Simulation summary

formula  space group  case  theory  remark  result
Cr₃Se₄  P-1  -1.5% isotropic strain within the (001) plane  PET-OMat-S (machine-learned potential)  doubtful  E(ε) − E(0) 3.104 meV/atom; mean biaxial stress (tension positive) -1.657 GPa
Cs₂Ba₂STe₂  C2/m  at the lattice parameters of Cs₂Pb₂STe₂  r2SCAN meta-GGA  -  harmonic mean of the directional hole effective masses 1.949 mₑ
BaLa2MgS5  I4/mcm  +2% uniaxial strain along [110]  mBJ  -  calculated E_gap 2.18 eV
C₁₇H₁₀N₅O₈Te₄  P-1  -  rVV10  -  calculated E_gap 0.75 eV